r2SCAN run on HfZrTiNi2Pd2As4 (space group Pm, No. 6) finished: Zr quadrupolar coupling constant C_Q (absolute value) = 9.49 MHz, highest NQR transition frequency for Zr = 2.79 MHz, electric field gradient V_zz at Ti = -1.20 ×10²¹ V/m², (V_xx − V_yy)/V_zz at the Ti site = 0.52, Ti quadrupolar coupling constant C_Q (absolute value) = 7.19 MHz, highest NQR transition frequency for Ti = 1.50 MHz
r2SCAN+rVV10 run on AuSCl (space group P-1, No. 2) finished: Cl quadrupolar coupling constant C_Q (absolute value) = 54.9 MHz, highest NQR transition frequency for Cl = 27.4 MHz